Relaxed structures from a DFT study of interstitial O near the interface of amorphous Al2O3 on β-Ga2O3(-201)

They can include metastable forms and reference structures, such as a clean host or a free molecule. Learned potentials proposed many of the starting structures, and made any amorphous part.

A periodic cell (Al48Ga60O163, charge +1, net moment 1 μB), relaxed in HSE06:
271
Lattice="10.5862 0 0 0.3246 10.5813 0 0 0 25.3893" pbc="T T T"
Al 0.468 9.927 0.024
Ga 5.971 8.68 0.113
Ga 3.68 6.651 0.208
Ga 9.881 2.247 0.347
Ga 7.839 0.14 0.42
Ga 1.695 4.229 0.43
O 3.381 4.848 0.806
O 5.45 6.937 0.764
O 7.61 9.07 1.018
O 0.995 2.662 1.066
O 6.214 4.006 1.143
O 0.406 5.506 1.06
O 4.768 9.947 1.093
O 9.597 0.463 1.172
O 6.655 1.427 1.249
O 3.892 1.903 1.226
O 8.396 6.122 1.156
O 2.616 7.684 1.276
O 10.492 8.487 1.306
O 1.851 10.421 1.308
O 8.826 3.377 1.41
Ga 6.46 5.88 1.996
Ga 4.346 3.754 2.066
Ga 3.219 9.27 2.145
Ga 2.081 1.595 2.218
Ga 1.044 7.181 2.229
Ga 8.696 8.021 2.173
Ga 5.074 0.788 2.399
Ga 7.275 2.894 2.462
Ga 9.383 4.94 2.467
Ga 10.849 10.104 2.619
O 2.769 3.206 3.141
O 4.944 5.305 3.101
O 7.123 7.356 3.131
O 9.901 6.707 3.247
O 3.324 0.381 3.282
O 5.513 2.519 3.321
O 7.672 4.628 3.35
O 2.08 6.025 3.414
O 4.293 8.182 3.402
O 1.493 8.825 3.391
O 9.259 9.446 3.439
O 0.629 1.074 3.471
O 6.459 10.252 3.495
O 8.326 1.764 3.592
O 10.526 3.925 3.56
Ga 3.792 6.489 3.928
Ga 1.665 4.351 4.044
Ga 5.993 8.531 3.988
Ga 7.796 0.099 4.137
Ga 10.011 2.261 4.129
Ga 3.218 0.506 5.134
Ga 9.775 6.863 5.113
Ga 5.399 2.635 5.176
Ga 7.577 4.753 5.194
Ga 1.402 8.939 5.224
O 4.912 0.951 5.706
O 7.087 3.073 5.749
O 9.277 5.196 5.718
O 0.866 7.27 5.722
O 3.082 9.423 5.731
O 3.686 6.593 5.842
O 4.253 3.824 5.944
O 1.514 4.473 5.911
O 8.634 8.029 5.944
O 5.883 8.696 5.874
O 7.702 0.246 5.982
O 2.094 1.696 5.957
O 9.888 2.379 5.983
O 6.433 5.94 5.951
O 10.818 10.147 5.963
Ga 0.529 1.116 6.947
Ga 2.702 3.241 6.946
Ga 4.865 5.376 6.923
Ga 1.916 6.224 6.922
Ga 7.071 7.475 6.935
Ga 4.116 8.342 6.907
Ga 8.124 2.016 6.999
Ga 10.306 4.133 6.965
Ga 9.257 9.569 6.95
Ga 6.272 10.473 6.953
O 5.291 7.131 7.948
O 2.546 7.769 7.939
O 9.345 0.756 7.966
O 6.56 1.439 7.997
O 0.944 2.89 7.959
O 8.744 3.565 8.006
O 3.108 5.019 7.958
O 0.366 5.654 7.978
O 7.478 9.213 7.96
O 4.73 9.882 7.954
O 1.56 0.055 8.205
O 3.742 2.19 8.218
O 5.896 4.326 8.223
O 8.094 6.411 8.229
O 10.288 8.515 8.209
Ga 3.26 0.494 8.741
Ga 5.422 2.647 8.778
Ga 7.583 4.749 8.793
Ga 9.798 6.838 8.771
Ga 1.402 8.95 8.755
Ga 9.264 0.85 9.805
Ga 0.857 3.019 9.802
Ga 2.941 5.177 9.808
Ga 5.164 7.3 9.797
Ga 7.382 9.311 9.808
O 0.346 1.355 10.379
O 2.53 3.479 10.38
O 4.634 5.634 10.353
O 6.867 7.657 10.397
O 9.052 9.781 10.392
O 10.295 4.261 10.542
O 6.177 10.507 10.537
O 3.147 0.647 10.608
O 8.097 2.052 10.558
O 9.664 6.984 10.644
O 4.006 8.452 10.617
O 1.262 9.1 10.621
O 5.385 2.793 10.684
O 7.463 4.795 10.71
O 1.823 6.358 10.657
Ga 6.521 1.39 11.492
Ga 8.821 3.603 11.473
Ga 1.357 0.288 11.624
Ga 3.558 2.413 11.642
Ga 5.592 4.65 11.624
Ga 4.631 9.986 11.62
Ga 0.262 5.795 11.676
Ga 7.901 6.626 11.699
Ga 2.451 7.89 11.652
Ga 10.084 8.749 11.667
O 2.024 1.815 12.631
O 4.088 4.01 12.61
O 6.277 6.134 12.623
O 10.694 10.315 12.616
O 4.76 1.185 12.672
O 9.796 2.568 12.738
O 9.12 5.42 12.731
O 8.528 8.161 12.67
O 2.867 9.629 12.66
O 7.538 0.383 12.768
O 7.356 2.831 12.839
O 1.284 4.701 12.843
O 0.674 7.566 12.778
O 5.675 8.941 12.841
O 3.449 6.868 12.948
Ga 9.195 0.941 13.342
O 6.575 3.73 13.342
Ga 0.86 3.011 13.373
Ga 7.367 9.335 13.428
Ga 2.938 5.182 13.462
Ga 5.142 7.304 13.47
Al 2.759 9.776 14.427
Al 4.634 1.258 14.476
Al 9.126 5.553 14.552
Al 0.533 7.7 14.592
O 4.411 10.205 14.927
O 6.235 1.735 15.021
O 1.269 0.292 15.143
O 8.651 3.947 15.083
O 10.749 6.04 15.104
O 9.054 1.042 15.179
O 0.759 2.936 15.2
O 2.124 8.29 15.155
Al 6.952 3.366 15.309
O 2.838 5.069 15.266
O 7.976 6.696 15.324
O 5.295 7.424 15.308
O 7.249 9.488 15.275
O 3.523 2.36 15.368
O 9.944 8.804 15.413
O 5.624 4.608 15.486
Al 1.87 1.74 15.994
Al 7.202 0.649 16.134
Al 6.398 6.215 16.095
Al 9.708 2.821 16.16
Al 4.02 3.954 16.17
Al 5.498 9.087 16.152
Al 10.449 10.424 16.181
Al 1.358 5.226 16.448
Al 8.443 8.236 16.386
O 7.733 2.53 16.832
Al 2.282 8.378 16.962
O 5.596 0.1 17.074
O 10.624 1.444 17.134
O 10.521 4.213 17.191
O 3.898 9.081 17.247
O 1.472 6.841 17.339
O 6.703 8.007 17.315
O 8.661 10.351 17.274
O 0.991 9.534 17.443
O 2.677 4.259 17.463
O 6.962 5.275 17.485
O 2.562 1.077 17.55
O 9.298 7.213 17.711
O 5.09 3.487 17.791
Al 4.042 0.155 17.918
Al 6.943 3.45 18.213
Al 1.022 0.493 18.298
Al 8.283 5.922 18.423
Al 0.325 7.423 18.712
Al 3.799 4.124 18.79
Al 7.772 0.45 18.909
Al 10.253 4.081 18.921
O 8.503 4.206 19.002
Al 6.613 8.209 19.117
O 6.681 1.874 19.165
O 10.671 5.743 19.558
O 2.09 7.903 19.621
O 4.364 0.445 19.655
O 4.162 5.576 19.691
O 7.5 6.777 19.749
O 4.911 8.331 19.701
O 7.538 9.555 19.733
O 0.477 2.841 19.85
O 9.14 0.642 19.927
O 10.299 8.572 19.938
O 1.157 0.169 19.953
O 3.469 2.927 20.035
Al 3.59 7.184 20.143
Al 5.219 2.058 20.255
Al 1.926 3.044 20.846
Al 1.234 9.102 20.848
Al 4.422 9.71 20.789
Al 10.525 1.244 20.932
O 5.818 3.718 20.924
Al 9.069 9.56 20.912
Al 5.028 5.297 21.343
Al 0.313 5.807 21.315
Al 7.986 6.477 21.43
O 1.65 4.642 21.668
O 9.236 5.216 21.845
O 4.091 6.86 21.816
O 2.922 9.414 21.753
O 5.426 1.465 21.947
O 8.661 8.004 21.948
O 10.61 10.211 21.938
O 1.551 1.799 21.969
O 0.91 7.301 22.002
O 6.401 6.228 22.087
O 5.547 9.312 22.074
O 9.491 2.186 22.241
O 8.151 10.517 22.33
Al 6.165 0.057 22.745
Al 5.611 3.117 22.742
O 4.286 4.38 22.737
Al 5.483 7.643 22.83
Al 8.891 3.71 22.904
Al 9.262 0.63 23.229
Al 2.651 4.748 23.161
O 7.189 3.678 23.474
Al 3.105 9.4 23.549
Al 1.733 1.707 23.691
Al 0.984 7.357 23.733
Al 8.629 8.28 23.694
O 6.918 7.96 23.986
O 3.053 0.52 24.094
O 2.06 3.399 24.14
O 2.205 6.121 24.206
O 9.872 7.027 24.244
O 4.27 8.158 24.183
O 1.531 8.939 24.256
O 0.235 1.014 24.363
O 5.27 2.4 24.386
O 9.746 4.13 24.409
O 9.419 9.716 24.41
O 6.193 10.488 24.493
O 8.262 1.659 24.675
Al 4.49 0.959 25.134
Al 6.814 2.858 25.133
Al 9.589 5.641 25.294

A periodic cell (Al48Ga60O163), relaxed in HSE06:
271
Lattice="10.5862 0 0 0.3246 10.5813 0 0 0 25.3893" pbc="T T T"
Al 0.458 9.936 0.028
Ga 5.952 8.685 0.11
Ga 3.659 6.655 0.223
Ga 7.818 0.146 0.418
Ga 9.86 2.252 0.354
Ga 1.673 4.235 0.441
O 3.359 4.852 0.818
O 5.43 6.94 0.764
O 7.593 9.075 1.016
O 0.97 2.668 1.071
O 0.39 5.516 1.067
O 4.749 9.954 1.095
O 9.577 0.467 1.172
O 6.632 1.435 1.249
O 3.869 1.909 1.229
O 6.187 4.016 1.152
O 8.377 6.129 1.158
O 2.591 7.691 1.284
O 10.47 8.491 1.311
O 1.829 10.424 1.313
O 8.787 3.384 1.404
Ga 6.426 5.882 2.009
Ga 4.317 3.756 2.079
Ga 2.05 1.597 2.226
Ga 1.018 7.188 2.246
Ga 8.667 8.022 2.177
Ga 3.196 9.275 2.155
Ga 5.042 0.789 2.409
Ga 7.243 2.896 2.473
Ga 9.345 4.946 2.478
Ga 10.816 10.103 2.624
O 2.733 3.21 3.145
O 4.909 5.311 3.109
O 7.089 7.361 3.131
O 3.287 0.383 3.284
O 5.476 2.521 3.322
O 9.865 6.71 3.257
O 7.635 4.632 3.354
O 2.049 6.025 3.417
O 4.264 8.181 3.404
O 1.455 8.828 3.406
O 9.225 9.447 3.438
O 0.59 1.077 3.467
O 6.43 10.248 3.492
O 8.295 1.758 3.586
O 10.492 3.921 3.555
Ga 3.757 6.493 3.948
Ga 5.96 8.531 4.003
Ga 7.763 0.097 4.147
Ga 9.976 2.26 4.141
Ga 1.627 4.355 4.053
Ga 3.15 0.513 5.144
Ga 9.72 6.867 5.129
Ga 5.339 2.636 5.182
Ga 7.52 4.755 5.206
Ga 1.339 8.947 5.246
O 4.855 0.945 5.689
O 7.035 3.068 5.735
O 9.226 5.191 5.714
O 0.815 7.267 5.726
O 3.028 9.422 5.728
O 2.003 1.705 5.929
O 4.191 3.831 5.932
O 1.457 4.482 5.913
O 6.372 5.949 5.94
O 3.637 6.598 5.85
O 5.833 8.695 5.881
O 7.646 0.238 5.983
O 9.818 2.379 5.984
O 8.573 8.029 5.951
O 10.743 10.153 5.972
Ga 2.622 3.244 6.937
Ga 4.814 5.374 6.937
Ga 1.859 6.224 6.946
Ga 4.058 8.34 6.92
Ga 0.45 1.126 6.968
Ga 8.058 2.015 7.006
Ga 10.233 4.134 6.983
Ga 7.016 7.466 6.958
Ga 9.187 9.574 6.981
Ga 6.212 10.462 6.953
O 2.48 7.776 7.934
O 4.665 9.882 7.944
O 9.256 0.771 8
O 6.49 1.433 7.971
O 0.857 2.893 7.96
O 8.679 3.559 8.013
O 3.061 5.02 7.966
O 0.302 5.654 7.984
O 5.238 7.125 7.959
O 7.417 9.205 7.977
O 3.651 2.162 8.135
O 1.488 0.044 8.178
O 5.86 4.31 8.198
O 8.038 6.387 8.23
O 10.226 8.505 8.205
Ga 3.181 0.488 8.728
Ga 5.321 2.634 8.716
Ga 9.731 6.834 8.788
Ga 1.333 8.951 8.76
Ga 7.532 4.729 8.851
Ga 0.726 3.035 9.818
Ga 2.921 5.141 9.838
Ga 5.131 7.263 9.822
Ga 7.324 9.317 9.84
Ga 9.14 0.913 9.861
O 2.419 3.457 10.339
O 0.261 1.348 10.365
O 4.624 5.59 10.366
O 6.828 7.646 10.412
O 8.997 9.803 10.395
O 5.159 2.696 10.546
O 3.05 0.602 10.575
O 10.19 4.258 10.605
O 9.636 6.997 10.648
O 3.969 8.428 10.615
O 1.216 9.085 10.616
O 6.138 10.51 10.567
O 8.011 2.122 10.684
O 7.435 4.833 10.734
O 1.801 6.337 10.672
Ga 6.397 1.462 11.547
Ga 1.299 0.279 11.605
Ga 3.478 2.389 11.58
Ga 4.584 9.973 11.617
Ga 8.732 3.656 11.692
Ga 5.562 4.573 11.672
Ga 0.233 5.786 11.675
Ga 7.849 6.613 11.73
Ga 2.416 7.884 11.661
Ga 10.041 8.742 11.659
O 3.951 4.005 12.535
O 4.627 1.09 12.648
O 1.979 1.79 12.603
O 6.29 3.079 12.645
O 10.653 10.296 12.608
O 6.257 6.054 12.687
O 8.479 8.178 12.654
O 2.829 9.61 12.656
O 7.481 0.442 12.794
O 9.821 2.538 12.778
O 9.153 5.486 12.769
O 0.663 7.577 12.784
O 5.651 8.907 12.837
O 1.231 4.706 12.884
O 3.428 6.872 12.959
Ga 9.166 0.93 13.332
O 7.501 3.393 13.274
Ga 0.87 2.993 13.391
Ga 2.903 5.184 13.449
Ga 7.332 9.369 13.409
Ga 5.13 7.275 13.475
Al 4.678 1.223 14.437
Al 2.796 9.769 14.42
Al 9.227 5.569 14.581
Al 0.572 7.719 14.593
O 4.448 10.174 14.937
O 6.284 1.664 14.97
Al 7.144 3.258 15.094
O 0.256 6.062 15.135
O 1.315 0.286 15.152
O 9.078 1.007 15.17
O 0.852 2.933 15.227
O 8.832 3.986 15.19
O 2.165 8.29 15.163
O 3.589 2.332 15.347
O 5.774 4.475 15.331
O 2.941 5.074 15.258
O 8.039 6.689 15.322
O 5.35 7.367 15.321
O 7.275 9.467 15.268
O 9.978 8.8 15.426
Al 6.458 6.079 15.938
Al 1.96 1.727 15.974
Al 7.243 0.639 16.119
Al 4.124 3.918 16.113
Al 9.828 2.847 16.208
Al 5.558 9.057 16.171
Al 10.469 10.425 16.181
Al 8.457 8.246 16.387
Al 1.451 5.229 16.459
O 7.769 2.5 16.774
Al 2.325 8.379 16.962
O 5.637 0.106 17.079
O 0.055 1.434 17.151
O 10.635 4.215 17.228
O 6.77 8.087 17.344
O 3.942 9.071 17.262
O 8.695 10.348 17.28
O 2.743 4.248 17.427
O 6.932 5.305 17.446
O 1.539 6.841 17.372
O 1.028 9.527 17.449
O 2.605 1.073 17.548
O 5.125 3.507 17.736
O 9.331 7.211 17.71
Al 4.087 0.151 17.911
Al 6.969 3.453 18.102
Al 1.062 0.49 18.285
Al 8.251 5.955 18.376
Al 0.349 7.435 18.711
Al 3.842 4.137 18.756
Al 7.789 0.471 18.892
Al 10.274 4.126 18.93
O 8.519 4.241 18.927
O 6.701 1.911 19.138
Al 6.637 8.246 19.118
O 10.708 5.768 19.578
O 2.114 7.928 19.646
O 4.392 0.458 19.655
O 4.185 5.583 19.688
O 7.51 6.795 19.738
O 4.934 8.346 19.713
O 7.553 9.59 19.752
O 9.143 0.669 19.936
O 0.478 2.877 19.874
O 10.318 8.594 19.937
O 1.168 0.199 19.951
O 3.496 2.948 20.014
Al 3.614 7.194 20.136
Al 5.254 2.075 20.25
Al 1.952 3.064 20.837
Al 1.25 9.13 20.844
Al 4.434 9.727 20.79
Al 10.533 1.276 20.924
O 5.831 3.727 20.949
Al 9.082 9.585 20.907
Al 5.039 5.306 21.346
Al 0.331 5.82 21.327
Al 7.997 6.491 21.414
O 1.67 4.657 21.678
O 9.243 5.226 21.843
O 4.1 6.871 21.816
O 2.932 9.443 21.76
O 5.443 1.477 21.948
O 8.668 8.018 21.944
O 10.623 10.236 21.937
O 1.57 1.824 21.969
O 0.914 7.312 22.018
O 6.413 6.244 22.081
O 5.555 9.326 22.08
O 9.497 2.204 22.25
O 8.159 10.528 22.34
Al 6.173 0.069 22.75
Al 5.617 3.129 22.749
O 4.294 4.397 22.75
Al 5.487 7.655 22.826
Al 8.891 3.727 22.909
Al 9.271 0.641 23.229
Al 2.658 4.759 23.174
O 7.191 3.694 23.489
Al 3.106 9.418 23.554
Al 1.731 1.723 23.691
Al 0.983 7.371 23.745
Al 8.629 8.292 23.688
O 6.918 7.969 23.988
O 3.05 0.537 24.101
O 2.055 3.413 24.152
O 2.21 6.137 24.215
O 9.869 7.038 24.25
O 4.274 8.178 24.183
O 1.531 8.953 24.264
O 0.233 1.026 24.366
O 5.269 2.411 24.391
O 9.743 4.146 24.416
O 9.421 9.723 24.41
O 6.192 10.499 24.498
O 8.253 1.666 24.678
Al 4.487 0.972 25.142
Al 6.81 2.874 25.146
Al 9.578 5.655 25.302

A periodic cell (Al48Ga60O163, charge -1, net moment 1 μB), relaxed in HSE06:
271
Lattice="10.5862 0 0 0.3246 10.5813 0 0 0 25.3893" pbc="T T T"
Al 0.461 9.93 0.012
Ga 5.972 8.682 0.111
Ga 3.685 6.642 0.223
Ga 9.872 2.243 0.347
Ga 7.824 0.147 0.409
Ga 1.698 4.225 0.447
O 3.383 4.844 0.823
O 5.456 6.934 0.761
O 7.621 9.066 0.996
O 0.986 2.657 1.063
O 0.41 5.506 1.054
O 8.411 6.141 1.141
O 4.77 9.953 1.083
O 9.592 0.458 1.157
O 6.652 1.444 1.242
O 3.89 1.908 1.24
O 6.203 4.019 1.162
O 2.618 7.685 1.274
O 10.504 8.479 1.281
O 1.841 10.416 1.29
O 8.804 3.389 1.383
Ga 6.459 5.877 2.011
Ga 4.348 3.756 2.113
Ga 8.705 8.009 2.147
Ga 3.222 9.272 2.141
Ga 2.077 1.594 2.211
Ga 1.05 7.185 2.243
Ga 5.064 0.808 2.439
Ga 7.264 2.902 2.491
Ga 9.392 4.944 2.457
Ga 10.86 10.098 2.605
O 2.754 3.207 3.146
O 4.939 5.319 3.118
O 7.129 7.357 3.121
O 9.912 6.711 3.239
O 3.287 0.363 3.251
O 7.676 4.663 3.321
O 5.516 2.521 3.353
O 2.088 6.019 3.419
O 4.297 8.174 3.396
O 1.493 8.819 3.39
O 9.279 9.42 3.409
O 6.49 10.222 3.428
O 0.635 1.068 3.464
O 8.36 1.737 3.53
O 10.536 3.917 3.538
Ga 3.79 6.494 3.97
Ga 5.996 8.528 3.981
Ga 7.819 0.08 4.095
Ga 10.018 2.257 4.133
Ga 1.664 4.353 4.074
Ga 3.139 0.502 5.111
Ga 9.775 6.884 5.118
Ga 7.584 4.801 5.177
Ga 1.391 8.93 5.237
Ga 5.449 2.568 5.29
O 4.872 0.847 5.508
O 7.18 3.09 5.609
O 9.299 5.209 5.681
O 0.874 7.254 5.718
O 3.077 9.399 5.714
O 7.729 0.191 5.913
O 1.532 4.474 5.935
O 3.687 6.58 5.872
O 5.877 8.671 5.864
O 2.087 1.703 5.994
O 9.913 2.391 5.968
O 4.279 3.788 5.988
O 6.43 5.949 5.97
O 8.627 8.028 5.963
O 10.828 10.149 5.966
Ga 6.226 10.416 6.826
Ga 4.089 8.336 6.946
Ga 0.509 1.132 6.992
Ga 8.117 2.043 6.973
Ga 2.728 3.227 7.025
Ga 10.326 4.149 6.959
Ga 4.886 5.345 6.979
Ga 1.918 6.222 6.962
Ga 7.069 7.477 6.979
Ga 9.244 9.598 6.959
O 6.292 1.58 7.419
O 9.336 0.78 7.935
O 8.769 3.611 7.944
O 2.515 7.787 7.947
O 4.709 9.894 7.932
O 0.943 2.917 8
O 3.121 5.026 8.001
O 0.356 5.674 7.99
O 5.278 7.126 7.982
O 7.437 9.264 7.968
O 1.565 0.065 8.213
O 8.09 6.417 8.239
O 10.271 8.529 8.21
O 3.776 2.199 8.288
O 5.923 4.305 8.252
Ga 3.262 0.512 8.768
Ga 5.54 2.58 8.841
Ga 7.61 4.733 8.828
Ga 9.784 6.857 8.791
Ga 1.374 8.979 8.77
O 7.306 1.8 9.294
Ga 9.058 0.991 9.816
Ga 7.313 9.406 9.837
Ga 0.767 3.056 9.865
Ga 2.988 5.15 9.875
Ga 5.164 7.257 9.856
O 0.24 1.374 10.354
O 2.466 3.486 10.427
O 6.853 7.712 10.407
O 9.003 9.844 10.387
O 4.672 5.594 10.452
O 3.094 0.639 10.633
O 3.993 8.442 10.631
O 1.236 9.108 10.631
O 5.281 2.783 10.736
O 10.217 4.256 10.681
O 7.493 4.877 10.7
O 1.835 6.353 10.673
O 9.666 7.007 10.661
O 6.145 10.562 10.671
O 8.252 2.013 11.191
Ga 1.299 0.325 11.594
Ga 10.05 8.79 11.644
Ga 6.455 1.523 11.711
Ga 3.525 2.433 11.674
Ga 5.691 4.533 11.749
Ga 0.267 5.796 11.69
Ga 7.874 6.659 11.693
Ga 2.435 7.899 11.668
Ga 4.601 9.991 11.654
Ga 8.694 3.742 11.817
O 1.959 1.836 12.624
O 8.505 8.201 12.648
O 10.649 10.355 12.602
O 4.096 3.991 12.694
O 6.306 6.112 12.691
O 2.841 9.637 12.672
O 4.696 1.193 12.758
O 6.891 3.392 12.84
O 9.103 5.465 12.812
O 0.663 7.575 12.784
O 1.292 4.729 12.891
O 5.646 8.927 12.873
O 7.421 0.453 12.98
O 9.739 2.709 13.045
O 3.44 6.883 12.975
Ga 9.146 0.998 13.28
Ga 7.339 9.334 13.448
Ga 0.875 3.042 13.457
Ga 2.958 5.192 13.482
Ga 5.141 7.284 13.483
Al 2.776 9.763 14.437
Al 4.66 1.235 14.552
Al 6.854 3.432 14.61
Al 9.12 5.522 14.635
Al 0.544 7.665 14.594
O 4.426 10.181 14.97
O 6.269 1.806 15.07
O 10.758 6.003 15.135
O 1.288 0.279 15.155
O 9.072 1.012 15.178
O 8.512 3.922 15.158
O 2.142 8.267 15.16
O 0.785 2.972 15.29
O 5.636 4.585 15.27
O 2.866 5.073 15.291
O 7.998 6.709 15.344
O 5.316 7.399 15.33
O 7.247 9.487 15.29
O 3.521 2.332 15.395
O 9.974 8.777 15.398
Al 1.86 1.731 16.042
Al 6.42 6.125 15.977
Al 7.32 0.687 16.105
Al 4.048 3.928 16.13
Al 10.495 10.386 16.143
Al 9.636 2.745 16.224
Al 5.549 9.072 16.179
Al 8.452 8.322 16.438
Al 1.349 5.161 16.454
Al 2.322 8.327 16.959
O 5.632 0.122 17.088
O 0.097 1.385 17.131
O 7.978 2.251 17.111
O 10.469 4.196 17.211
O 8.713 10.21 17.234
O 3.93 9.053 17.272
O 6.924 5.261 17.425
O 1.496 6.799 17.355
O 6.731 8.063 17.35
O 1.022 9.468 17.448
O 2.654 4.204 17.458
O 2.59 1.037 17.57
O 5.091 3.53 17.698
O 9.302 7.21 17.718
Al 4.078 0.14 17.929
Al 6.969 3.416 18.111
Al 1.054 0.425 18.287
Al 8.208 5.958 18.376
Al 3.81 4.13 18.749
Al 0.322 7.431 18.691
Al 7.788 0.561 18.803
Al 10.206 4.118 18.934
O 8.456 4.271 19.006
Al 6.625 8.283 19.118
O 6.616 1.927 19.188
O 10.693 5.759 19.568
O 2.103 7.917 19.636
O 4.354 0.454 19.677
O 4.169 5.575 19.684
O 7.477 6.821 19.732
O 4.922 8.353 19.719
O 7.546 9.646 19.697
O 9.137 0.695 19.884
O 0.451 2.886 19.872
O 10.303 8.595 19.924
O 1.157 0.183 19.957
O 3.476 2.952 20.021
Al 3.607 7.191 20.127
Al 5.205 2.075 20.289
Al 1.925 3.073 20.83
Al 1.228 9.114 20.846
Al 4.41 9.722 20.8
Al 10.516 1.28 20.902
Al 9.053 9.618 20.856
O 5.801 3.726 20.985
Al 0.317 5.826 21.313
Al 5.024 5.306 21.354
Al 7.983 6.502 21.399
O 1.656 4.663 21.678
O 9.232 5.241 21.84
O 4.093 6.875 21.808
O 2.914 9.435 21.769
O 8.647 8.036 21.919
O 10.595 10.247 21.913
O 5.398 1.481 21.981
O 1.564 1.828 21.961
O 0.906 7.322 22.004
O 6.406 6.244 22.079
O 5.542 9.329 22.084
O 9.486 2.211 22.235
O 8.143 10.551 22.313
Al 6.163 0.076 22.746
Al 5.605 3.139 22.774
O 4.287 4.418 22.78
Al 5.486 7.655 22.823
Al 8.884 3.734 22.901
Al 9.261 0.647 23.211
Al 2.643 4.759 23.174
O 7.191 3.698 23.501
Al 3.113 9.414 23.558
Al 1.738 1.717 23.682
Al 0.988 7.372 23.733
Al 8.631 8.294 23.666
O 6.921 7.97 23.977
O 3.061 0.535 24.102
O 2.059 3.406 24.15
O 2.205 6.136 24.212
O 9.873 7.04 24.228
O 4.277 8.167 24.183
O 0.237 1.024 24.35
O 1.535 8.953 24.25
O 5.274 2.415 24.413
O 9.756 4.152 24.394
O 9.422 9.724 24.385
O 6.209 10.5 24.496
O 8.265 1.664 24.667
Al 4.502 0.964 25.156
Al 6.822 2.871 25.163
Al 9.598 5.655 25.283
